## Li2RhGaO4 (space group P-3m1)
MACE-MPA-0 (machine-learned potential) results
wavenumber of the lowest-lying optical phonon at the Brillouin zone centre (negative if imaginary): -167.4 cm-1

## zirconium dialuminide (ZrAl2) (space group Fd-3m, No. 227)
PBEsol results
wavenumber of the lowest-lying optical phonon at the Brillouin zone centre (negative if imaginary): 160.4 cm-1

## CdPbSe2 (space group R-3m, No. 166)
LDA results
wavenumber of the lowest-lying optical phonon at the Brillouin zone centre (negative if imaginary): 68.95 cm-1

## SbInSe2Te, freestanding sheet, +0.5% in-plane biaxial strain
PET-OMAD-S (machine-learned potential) results
wavenumber of the lowest-lying optical phonon at the Brillouin zone centre (negative if imaginary): 32.85 cm-1

## V3Mn3Sn2 (space group P-6m2)
PET-OMat-S (machine-learned potential) results
wavenumber of the lowest-lying optical phonon at the Brillouin zone centre (negative if imaginary): 96.50 cm-1

## S3MoO12 (space group R-3)
PET-OMAD-S (machine-learned potential) results
wavenumber of the lowest-lying optical phonon at the Brillouin zone centre (negative if imaginary): -269.6 cm-1

## SrTiO3 (space group Amm2), on the lattice of BaTiO3
PBE results
wavenumber of the lowest-lying optical phonon at the Brillouin zone centre (negative if imaginary): -50.44 cm-1
mean electronic dielectric constant ε_∞: 5.198
long-wavelength index of refraction (isotropic average): 2.280
experiment: unstrained SrTiO3 (Pm-3m): refractive index 2.41 (visible light); unstrained SrTiO3 (perovskite, Pm-3m): electronic permittivity 5.2

## ordered Sc0.875In0.125N (space group C2/m, No. 12)
PET-OMat-S (machine-learned potential) results
wavenumber of the lowest-lying optical phonon at the Brillouin zone centre (negative if imaginary): 113.2 cm-1

## CsSbP2O8 (space group P-3, No. 147), under uniaxial strain of -1.6% in the [0001] direction
PBEsol results
wavenumber of the lowest-lying optical phonon at the Brillouin zone centre (negative if imaginary): 56.97 cm-1
mean electronic dielectric constant ε_∞: 2.851
long-wavelength index of refraction (isotropic average): 1.689
extraordinary minus ordinary refractive index: 0.004

## wurtzite indium arsenide (space group P63mc, No. 186)
PBEsol results
wavenumber of the lowest-lying optical phonon at the Brillouin zone centre (negative if imaginary): 38.20 cm-1

## ordered Ge0.5Sn0.5O2 (space group Cmmm, No. 65), under uniaxial strain of +3% in the [010] direction
SevenNet-l3i5 (machine-learned potential) results
wavenumber of the lowest-lying optical phonon at the Brillouin zone centre (negative if imaginary): 128.4 cm-1

## Sc2GaY3N6 (space group Cm, No. 8)
PET-MAD-S 1.6+D3(BJ) (machine-learned potential) results
wavenumber of the lowest-lying optical phonon at the Brillouin zone centre (negative if imaginary): 121.6 cm-1

## Pt2RhCu9 (space group P4/mmm, No. 123)
MACE-MPA-0 (machine-learned potential) results
wavenumber of the lowest-lying optical phonon at the Brillouin zone centre (negative if imaginary): 69.23 cm-1

## ordered Mg0.5Zn0.5O (space group Pmmn, No. 59), under biaxial strain of -2% in the (010) plane
PBEsol results
wavenumber of the lowest-lying optical phonon at the Brillouin zone centre (negative if imaginary): 146.2 cm-1
mean electronic dielectric constant ε_∞: 4.031

## GeHfO4 (space group P-6m2, No. 187)
SevenNet-0 (machine-learned potential) results
wavenumber of the lowest-lying optical phonon at the Brillouin zone centre (negative if imaginary): -79.58 cm-1

## gallium(III) sulfide (Ga2S3) (space group R-3c, No. 167)
CHGNet 0.3.0 (machine-learned potential) results
wavenumber of the lowest-lying optical phonon at the Brillouin zone centre (negative if imaginary): -87.74 cm-1

## Hg2Zn2S3Se (space group P3m1)
SevenNet-0 (machine-learned potential) results
wavenumber of the lowest-lying optical phonon at the Brillouin zone centre (negative if imaginary): 19.17 cm-1

## ScRe2SiC (space group Cmcm, No. 63)
PBE results
wavenumber of the lowest-lying optical phonon at the Brillouin zone centre (negative if imaginary): 54.94 cm-1

## SiSn (space group R-3m)
MACE-MPA-0 (machine-learned potential) results
wavenumber of the lowest-lying optical phonon at the Brillouin zone centre (negative if imaginary): 67.71 cm-1

## TaVN2 (space group P-6m2, No. 187), under biaxial strain of -1% in the (0001) plane
PBEsol results
wavenumber of the lowest-lying optical phonon at the Brillouin zone centre (negative if imaginary): 233.9 cm-1

## ordered Si0.5Ge0.5 (space group P-3m1, No. 164)
PBE results
wavenumber of the lowest-lying optical phonon at the Brillouin zone centre (negative if imaginary): 48.35 cm-1

## YAuOS (space group P3m1, No. 156)
PBEsol results
wavenumber of the lowest-lying optical phonon at the Brillouin zone centre (negative if imaginary): -98.06 cm-1

## SrSc2ZrO6 (space group I-42m, No. 121)
rigid-ion Morse (force field) results
wavenumber of the lowest-lying optical phonon at the Brillouin zone centre (negative if imaginary): -236.4 cm-1

## GeZrN2 (space group R-3m)
SevenNet-l3i5 (machine-learned potential) results
wavenumber of the lowest-lying optical phonon at the Brillouin zone centre (negative if imaginary): -156.2 cm-1

## Hg3STe2 (space group P3m1, No. 156)
PBEsol results
wavenumber of the lowest-lying optical phonon at the Brillouin zone centre (negative if imaginary): 17.51 cm-1

## ordered HgS0.5Se0.5 (space group P-4m2, No. 115), under uniaxial strain of +0.5% in the [001] direction
PET-MAD-S 1.6 (machine-learned potential) results
wavenumber of the lowest-lying optical phonon at the Brillouin zone centre (negative if imaginary): 24.08 cm-1

## GeSi7 (space group P-43m), -0.75% biaxial strain in the (001) plane
LDA results
wavenumber of the lowest-lying optical phonon at the Brillouin zone centre (negative if imaginary): 108.7 cm-1

## LiZrPt2 (space group Fm-3m, No. 225), at p = 6 GPa
PET-OMAD-S (machine-learned potential) results
wavenumber of the lowest-lying optical phonon at the Brillouin zone centre (negative if imaginary): 104.4 cm-1

## MnPtGa (space group F-43m, No. 216)
PET-OMat-S (machine-learned potential) results
remark: not the ground state
wavenumber of the lowest-lying optical phonon at the Brillouin zone centre (negative if imaginary): 161.3 cm-1

## t-tellurium, under uniaxial strain of -2% in the [11-20] direction
PBE+D3 results
wavenumber of the lowest-lying optical phonon at the Brillouin zone centre (negative if imaginary): 76.23 cm-1

## 1T-hafnium disulfide
r2SCAN+rVV10 results
wavenumber of the lowest-lying optical phonon at the Brillouin zone centre (negative if imaginary): 158.0 cm-1

## TiHfSi (space group P63/mmc, No. 194)
PET-MAD-S 1.6 (machine-learned potential) results
wavenumber of the lowest-lying optical phonon at the Brillouin zone centre (negative if imaginary): 117.6 cm-1